Q: What does r²SCAN+rVV10 with HSE06 band edges give for AgAlS2(101) grown on CaF2(110), fit 2?
A: The valence band discontinuity ΔE_v (positive if higher in AgAlS2) is 4.65 eV and the conduction band discontinuity ΔE_c (positive if higher in AgAlS2) is -1.65 eV.

Task: estimate the r²SCAN+rVV10 with HSE06 band edges result for the PtGe(011)/BeO(10-10) interface (remark: this method failed a lab check: a barrier's change between two metals on one substrate).
Answer: φ_Bn 5.25 eV and φ_Bp 4.34 eV

Q: What does r²SCAN+rVV10 with HSE06 band edges give for I-42d CuBSe2(101) on Fd-3m Si(110), fit 3?
A: The valence band discontinuity ΔE_v (positive if higher in CuBSe2) is -0.217 eV and the conduction band discontinuity ΔE_c (positive if higher in CuBSe2) is 1.01 eV.

Q: What does r²SCAN+rVV10 give for the Mo5Si3(100)/Cu(100) interface, fit 3?
A: The work of separation is 3.73 J/m^2, the shortest interfacial contact distance is 2.29 Å and the Φ(Mo5Si3) − Φ(Cu) is -0.107 eV.